Simulation summary

r2SCAN ΔSCF run on amorphous indium gallium zinc oxide with an atomic ratio of In:Ga:Zn = 3:1:1, Zn atom (neighbours O at 1.89, 1.93, 2.05 and 2.19 Å; nearest metal In at 3.12 Å; 2.07 Å from the defect) at an O vacancy (charge +2; the missing O was bonded to 2 In, 1 Ga and 1 Zn; nearest metals Zn at 2.1 Å, In at 2.4 Å, Ga at 2.5 Å, In at 2.7 Å and Zn at 3.3 Å) (remark: not checked against measurements; a learned potential made the glass; includes a lasting rearrangement of the glass; without the cell's charged background, about 0.2 eV higher per unit of positive charge) finished: Zn 2p core-level shift (CLS) from the mean Zn binding energy in the pristine film = 0.41 eV
HSE06 ΔSCF on r2SCAN geometries run on amorphous oxide of Ga and Zn in the atomic ratio 1:5, Zn atom (neighbours O at 1.89, 1.99 and 2.08 Å; H at 1.56 Å; nearest metal Zn at 2.80 Å; 1.56 Å from the defect) at an O vacancy holding one H (charge -1; as H on metal; the missing O was bonded to 4 Zn; nearest metals Zn at 1.7 Å, Zn at 2.1 Å, Zn at 2.2 Å, Zn at 2.7 Å and Ga at 3.1 Å) (remark: not checked against measurements; a learned potential made the glass; it may ionize in a larger cell; metals trap two of the electrons, and in HSE06 such forms are almost never as stable as charge +1; without the cell's charged background, about 0.2 eV higher per unit of positive charge) finished: Zn 2p core-level shift (CLS) from the mean Zn binding energy in the pristine film = -0.40 eV
HSE06 ΔSCF on r2SCAN geometries run on amorphous oxide of In and Zn in the atomic ratio 1:5, Zn atom (with a share of the trapped electrons; neighbours O at 1.97, 1.99 and 2.00 Å; nearest metal Zn at 2.61 Å; 2.11 Å from the defect) at an O vacancy (charge 0; the missing O was bonded to 4 Zn; nearest metals Zn at 1.4 Å, Zn at 1.7 Å, Zn at 2.1 Å, Zn at 2.5 Å and Zn at 3.6 Å) (remark: not checked against measurements; a learned potential made the glass) finished: Zn 2p core-level shift (CLS) from the mean Zn binding energy in the pristine film = 0.25 eV
HSE06 ΔSCF on r2SCAN geometries run on amorphous indium gallium zinc oxide with an atomic ratio of In:Ga:Zn = 3:1:2, Zn atom (neighbours O at 1.93, 1.99, 2.09 and 2.11 Å; nearest metal In at 3.00 Å), defect-free, quenched sample 7 (remark: not checked against measurements; a learned potential made the glass) finished: Zn 2p core-level shift (CLS) from the mean Zn binding energy in the pristine film = 0.00 eV
LAK ΔSCF on r2SCAN geometries run on low-density amorphous InGaZnO₄ (4.75 g/cm³), Zn atom (with a share of the trapped electrons; neighbours O at 1.91, 2.00 and 2.12 Å; nearest metal In at 2.63 Å; 4.03 Å from the defect) at interstitial H (charge -1; as a hydroxyl; nearest metals Zn at 2.4 Å, In at 2.7 Å, Ga at 3.0 Å, Zn at 3.4 Å and Zn at 4.0 Å) (remark: not checked against measurements; a learned potential made the glass; metals trap two of the electrons, and in HSE06 such forms are almost never as stable as charge +1; includes a lasting rearrangement of the glass; without the cell's charged background, about 0.2 eV higher per unit of positive charge) finished: Zn 2p core-level shift (CLS) from the mean Zn binding energy in the pristine film = -0.11 eV
LAK ΔSCF on r2SCAN geometries run on amorphous In-Zn oxide (In:Zn = 1:3), Zn atom (neighbours O at 1.92, 1.93 and 2.02 Å; H at 1.60 Å; nearest metal Zn at 2.64 Å; 1.6 Å from the defect) at an O vacancy holding two H (charge +2; as one H on metal and a hydroxyl; the missing O was bonded to 2 In and 2 Zn; nearest metals Zn at 1.8 Å, Zn at 2.3 Å, In at 2.5 Å, In at 2.6 Å and Zn at 2.8 Å) (remark: not checked against measurements; a learned potential made the glass; without the cell's charged background, about 0.2 eV higher per unit of positive charge) finished: Zn 2p core-level shift (CLS) from the mean Zn binding energy in the pristine film = 0.27 eV
r2SCAN ΔSCF run on diamond cubic silicon, Se on a lattice site neighboring Zn on a lattice site, charge 0, atom: Zn with 3 Si at 2.33 Å and 1 Se at 2.63 Å, part of the defect (remark: such values missed their lab check, which had only other elements; one k-point can split like atoms by about 0.3 eV) finished: Zn 2p core-level shift with respect to Zn_Si in the -2 charge state = 1.02 eV, initial-state Zn 2p binding-energy shift with respect to the Zn_Si defect with charge -2 = 0.68 eV, final-state contribution to the Zn 2p core-level shift relative to Zn on the Si site in charge state -2 = 0.34 eV
LAK ΔSCF on r2SCAN geometries run on amorphous indium gallium zinc oxide with an atomic ratio of In:Ga:Zn = 1:1:2, Zn atom (neighbours O at 2.03, 2.08, 2.18 and 2.20 Å; H at 1.68 Å; nearest metal Zn at 2.94 Å; 1.68 Å from the defect) at interstitial H (charge -1; as H on metal; nearest metals Zn at 1.7 Å, In at 2.1 Å, Zn at 2.3 Å, Ga at 2.6 Å and In at 3.2 Å) (remark: not checked against measurements; a learned potential made the glass; usually not the lowest form at this charge; without the cell's charged background, about 0.2 eV higher per unit of positive charge) finished: Zn 2p core-level shift (CLS) from the mean Zn binding energy in the pristine film = -0.19 eV
LAK ΔSCF on r2SCAN geometries run on amorphous indium gallium zinc oxide with an atomic ratio of In:Ga:Zn = 4:1:1, Zn atom (neighbours O at 1.92, 1.98 and 2.06 Å; H at 1.74 Å; nearest metal Zn at 2.74 Å; 1.74 Å from the defect) at interstitial H (charge -1; as H on metal; nearest metals Zn at 1.7 Å, In at 2.3 Å, In at 2.4 Å, In at 2.5 Å and In at 3.0 Å) (remark: not checked against measurements; a learned potential made the glass; usually not the lowest form at this charge; includes a lasting rearrangement of the glass; without the cell's charged background, about 0.2 eV higher per unit of positive charge) finished: Zn 2p core-level shift (CLS) from the mean Zn binding energy in the pristine film = 0.03 eV
r2SCAN ΔSCF on HSE06 geometries run on amorphous HfO₂ on an amorphous InGaZnO₄ substrate, Zn atom (bonded to 4 O at 1.87 to 2.11 Å; 4.0 Å from the defect's centre; 1.3 Å into the amorphous HfO2 from the interface) at an O vacancy with added F (charge +1; 0.8 Å into the amorphous InGaZnO4 from the interface) in a stack (remark: atoms' shifts narrowly missed their lab check; one small model of the interface; includes a wider rearrangement of the stack; atoms move off their sites; the band offset between the layers probably has the wrong sign) finished: Zn 2p core-electron binding energy shift (ΔCEBE), zeroed at the interior average of the amorphous InGaZnO₄ film without the defect = -0.16 eV
HSE06 ΔSCF on r2SCAN geometries run on amorphous indium gallium zinc oxide with an atomic ratio of In:Ga:Zn = 1:4:1, Zn atom (neighbours O at 1.92, 1.96, 2.03 and 2.28 Å; nearest metal Ga at 2.90 Å), defect-free, quenched sample 1 (remark: not checked against measurements; a learned potential made the glass) finished: Zn 2p core-level shift (CLS) from the mean Zn binding energy in the pristine film = 0.44 eV
r2SCAN ΔSCF run on amorphous Ga-Zn oxide (Ga:Zn = 2:1), Zn atom (neighbours O at 1.92, 1.98 and 2.08 Å; H at 1.75 Å; nearest metal Zn at 2.95 Å; 1.75 Å from the defect) at an O vacancy holding one H (charge -1; as H on metal; the missing O was bonded to 2 Ga and 2 Zn; nearest metals Ga at 1.1 Å, Ga at 1.7 Å, Zn at 2.5 Å, Ga at 3.2 Å and Zn at 3.4 Å) (remark: not checked against measurements; a learned potential made the glass; metals trap two of the electrons, and in HSE06 such forms are almost never as stable as charge +1; includes a lasting rearrangement of the glass; without the cell's charged background, about 0.2 eV higher per unit of positive charge) finished: Zn 2p core-level shift (CLS) from the mean Zn binding energy in the pristine film = 0.05 eV
PBEsol ΔSCF on r2SCAN geometries run on wurtzite zinc oxide in P6₃mc, No. 186, Li-on-Zn substitution, charge -1, atom: Zn with 4 O at 1.93 to 2.01 Å, 3.2 Å from the defect (remark: such values missed their lab check, which had only other elements) finished: change in zinc 2p binding energy from its perfect-crystal value = -0.48 eV
HSE06 ΔSCF on r2SCAN geometries run on amorphous In-Ga-Zn oxide (In:Ga:Zn = 1:1:4), Zn atom (neighbours O at 1.88, 1.95, 1.99 and 2.00 Å; nearest metal Zn at 2.70 Å; 3.9 Å from the defect) at interstitial H (charge +1; as a hydroxyl; nearest metals Zn at 2.5 Å, In at 2.6 Å, Ga at 2.7 Å, In at 2.8 Å and Zn at 2.9 Å) (remark: not checked against measurements; a learned potential made the glass; without the cell's charged background, about 0.2 eV higher per unit of positive charge) finished: Zn 2p core-level shift (CLS) from the mean Zn binding energy in the pristine film = -0.56 eV
r2SCAN ΔSCF run on amorphous indium gallium zinc oxide with an atomic ratio of In:Ga:Zn = 2:1:3, Zn atom (neighbours O at 1.91, 1.95, 2.05 and 2.22 Å; nearest metal Ga at 2.90 Å), defect-free, quenched sample 2 (remark: not checked against measurements; a learned potential made the glass) finished: Zn 2p core-level shift (CLS) from the mean Zn binding energy in the pristine film = 0.87 eV
PBEsol ΔSCF on HSE06 geometries run on amorphous Al₂O₃ on an amorphous InGaZnO₄ substrate, Zn atom (bonded to 4 O at 1.94 to 2.06 Å; 2.3 Å from the defect's centre; 7.0 Å into the amorphous InGaZnO4 from the interface) at an O vacancy (charge 0; 6.4 Å into the amorphous InGaZnO4 from the interface) in a stack (remark: atoms' shifts narrowly missed their lab check; one small model of the interface) finished: XPS binding-energy shift of Zn 2p from the same atom's defect-free value = 0.47 eV, initial-state term of ΔE_B(Zn 2p) relative to the same atom in the defect-free model = 0.66 eV, Zn 2p chemical shift due to final-state effects, relative to the same atom in the defect-free system = -0.19 eV
HSE06 ΔSCF on r2SCAN geometries run on amorphous In-Ga-Zn oxide (In:Ga:Zn = 1:3:6), Zn atom (with a share of the trapped electrons; neighbours O at 1.96, 1.98 and 2.03 Å; nearest metal Ga at 2.52 Å; 1.53 Å from the defect) at an O vacancy (charge 0; the missing O was bonded to 1 Ga and 3 Zn; nearest metals Zn at 1.5 Å, Ga at 1.5 Å, Zn at 2.0 Å, Zn at 2.3 Å and Zn at 3.4 Å) (remark: not checked against measurements; a learned potential made the glass) finished: Zn 2p core-level shift (CLS) from the mean Zn binding energy in the pristine film = -0.13 eV
HSE06 ΔSCF on r2SCAN geometries run on amorphous oxide of In and Zn in the atomic ratio 1:2, Zn atom (neighbours O at 1.86, 1.94, 1.98 and 2.23 Å; nearest metal Zn at 2.79 Å; 2.59 Å from the defect) at interstitial H (charge +1; as a hydroxyl; nearest metals Zn at 2.4 Å, Zn at 2.6 Å, Zn at 2.6 Å, In at 2.7 Å and Zn at 2.8 Å) (remark: not checked against measurements; a learned potential made the glass; without the cell's charged background, about 0.2 eV higher per unit of positive charge) finished: Zn 2p core-level shift (CLS) from the mean Zn binding energy in the pristine film = 0.55 eV
HSE06 ΔSCF on r2SCAN geometries run on amorphous In-Zn oxide (In:Zn = 2:1), Zn atom (neighbours O at 1.91, 1.92 and 2.02 Å; H at 1.74 Å; nearest metal In at 3.12 Å; 1.74 Å from the defect) at an O vacancy holding one H (charge -1; as H on metal; the missing O was bonded to 3 In and 1 Zn; nearest metals Zn at 1.8 Å, In at 1.8 Å, In at 2.2 Å, Zn at 2.9 Å and In at 3.2 Å) (remark: not checked against measurements; a learned potential made the glass; it may ionize in a larger cell; metals trap two of the electrons, and in HSE06 such forms are almost never as stable as charge +1; without the cell's charged background, about 0.2 eV higher per unit of positive charge) finished: Zn 2p core-level shift (CLS) from the mean Zn binding energy in the pristine film = 0.27 eV
r2SCAN ΔSCF run on amorphous indium gallium zinc oxide with an atomic ratio of In:Ga:Zn = 1:2:1, Zn atom (neighbours O at 1.90, 1.95, 2.06 and 2.08 Å; nearest metal Ga at 2.73 Å), defect-free, quenched sample 4 (remark: not checked against measurements; a learned potential made the glass) finished: Zn 2p core-level shift (CLS) from the mean Zn binding energy in the pristine film = 0.16 eV
r2SCAN ΔSCF run on amorphous indium gallium zinc oxide with an atomic ratio of In:Ga:Zn = 4:2:3, Zn atom (neighbours O at 1.93, 1.98, 2.17 and 2.37 Å; H at 1.70 Å; nearest metal Zn at 2.61 Å; 1.7 Å from the defect) at an O vacancy holding one H (charge +1; as H on metal; the missing O was bonded to 1 In, 1 Ga and 2 Zn; nearest metals Zn at 1.9 Å, Zn at 2.0 Å, Ga at 2.9 Å, Ga at 3.0 Å and In at 3.7 Å) (remark: not checked against measurements; a learned potential made the glass; includes a lasting rearrangement of the glass; without the cell's charged background, about 0.2 eV higher per unit of positive charge) finished: Zn 2p core-level shift (CLS) from the mean Zn binding energy in the pristine film = 0.46 eV
LAK ΔSCF on r2SCAN geometries run on amorphous oxide of In and Zn in the atomic ratio 1:1, Zn atom (with a share of the trapped electrons; neighbours O at 1.90, 1.94 and 1.97 Å; nearest metal Zn at 3.04 Å; 2.55 Å from the defect) at an O vacancy (charge 0; the missing O was bonded to 3 In and 1 Zn; nearest metals In at 2.0 Å, In at 2.4 Å, Zn at 2.6 Å, In at 2.8 Å and Zn at 3.4 Å) (remark: not checked against measurements; a learned potential made the glass) finished: Zn 2p core-level shift (CLS) from the mean Zn binding energy in the pristine film = 0.45 eV
HSE06 ΔSCF run on amorphous Al₂O₃ on an amorphous In₃GaZn₂O₈ substrate, Zn atom (bonded to 3 O at 1.94 to 2.00 Å and 1 In at 2.75 Å; 2.1 Å from the defect's centre; 1.5 Å into the amorphous In3GaZn2O8 from the interface) at an O vacancy with added 2 H (charge +2; 2.0 Å into the amorphous In3GaZn2O8 from the interface) in a stack (remark: atoms' shifts narrowly missed their lab check; one small model of the interface; includes a wider rearrangement of the stack; the passivant doesn't stay bonded at the defect) finished: Zn 2p core-electron binding energy shift (ΔCEBE), zeroed at the interior average of the amorphous In₃GaZn₂O₈ film without the defect = 0.61 eV
HSE06 ΔSCF on r2SCAN geometries run on amorphous oxide of Ga and Zn in the atomic ratio 5:1, Zn atom (neighbours O at 1.94, 2.01, 2.06, 2.10 and 2.22 Å; nearest metal Zn at 2.79 Å; 2.58 Å from the defect) at interstitial H (charge +1; as a hydroxyl; nearest metals Ga at 2.5 Å, Zn at 2.6 Å, Ga at 2.8 Å, Ga at 3.4 Å and Zn at 3.5 Å) (remark: not checked against measurements; a learned potential made the glass; includes a lasting rearrangement of the glass; without the cell's charged background, about 0.2 eV higher per unit of positive charge) finished: Zn 2p core-level shift (CLS) from the mean Zn binding energy in the pristine film = -0.21 eV